First-principles data

dibarium silicate (Ba2SiO4) in #11 by hybrid DFT (HSE06) -> shortest distance between two atoms 1.631 Å